DFT results

We ran HSE06 on Mo on Zr's site in monoclinic ZrO2 [P21/c] (net spin 1 μB at charge +1 and 2 μB at charge 0) (remark: the host also self-traps holes; from an extrapolated curve; such barriers missed their lab check, and real ones can be far lower) and found that its E_b,p (classical, CC diagram, q = 0 before capture) is 0.95 eV.
We ran r2SCAN on a pair made of a C substitutional on N and a B substitutional on Si in beta-Si₃N₄ (net charge +2, on the nitrogen lattice site with 3 N–Si bonds of 1.73 Å) and found that its net atomic charge from Bader analysis for one Si atom 2.8 Å from the center of the defect is 2.95 e, its mean Bader charge on 2 N atoms at 3.2 Å from the defect centre is -2.30 e, its net atomic charge from Bader analysis for one Si atom 3.3 Å from the center of the defect is 3.08 e, its mean Bader charge on 2 Si atoms at 3.5 Å from the defect centre is 3.07 e, its net atomic charge from Bader analysis for one Si atom 3.6 Å from the center of the defect is 3.05 e and its net atomic charge from Bader analysis for one Si atom 3.7 Å from the center of the defect is 3.08 e.